Calculated properties

crystal  system  theory  remark  result
pristine monoclinic HfO$_2$($\bar{1}$11)  one impact of a neutral 25 eV H atom, incident along the normal, on a line that passes 0.80 Å from O 1.2 Å below the top and 1.59 Å from Hf 1.2 Å below the top, slab at 0 K, at the moment of the greatest force on the projectile  r2SCAN molecular dynamics  one trajectory, not a mean  instantaneous force on the projectile 47.1 eV/Å; nearest-neighbour projectile–O separation d$_{NN}$ 0.67 angstrom; projectile kinetic energy 15.75 eV
clean W(100)  one impact of a neutral 8 eV He atom, incident along the normal, on a line that passes 1.18 Å from W at the top and 1.79 Å from W at the top, slab at 0 K, at the moment of the greatest force on the projectile  r2SCAN molecular dynamics  one trajectory, not a mean  instantaneous force on the projectile 13.6 eV/Å; nearest-neighbour projectile–W separation d$_{NN}$ 1.42 angstrom; projectile depth coordinate measured from the host's highest atom (positive into the solid) -0.70 angstrom; projectile kinetic energy 3.13 eV